Calculated properties

[LDA+SOC] CoRu2MgC [#123]: electronic density of states near the Fermi level (within about 0.2 eV) = 1.039 states/eV per atom
[DFT (PBEsol)] Sc2SbSe [R-3m], on the lattice of Sc2SbTe: electronic density of states near the Fermi level (within about 0.2 eV) = 0.549 states/eV per atom, avg. Fermi velocity v_F = 4.364 10⁵ m/s, Hill-averaged shear modulus G_H = 34.16 GPa, Young's modulus (Voigt–Reuss–Hill average) = 82.79 GPa, C11 = 88.32 GPa, C12 = 21.85 GPa
[MS1] Rh3IrAl4 [P4/mmm]: electronic density of states near the Fermi level (within about 0.2 eV) = 0.253 states/eV per atom
[mBEEF] Ag3V [#139] (remark: not the ground state): electronic density of states near the Fermi level (within about 0.2 eV) = 0.554 states/eV per atom, avg. Fermi velocity v_F = 4.513 10⁵ m/s, near-E_F spin polarization = 14.67 %, maximum atom-resolved spin moment = 2.495 μB